Computed values

| Formula | Space group | Theory | Average interband ε₂ between 800 and 2500 nm |
|---|---|---|---|
| Ru2 V4 W3 | P-3m1 | r2SCAN | 56 |